[DFT-PBE] Bi2 Pb1 Te4, isolated sheet: electron affinity = 4.34 eV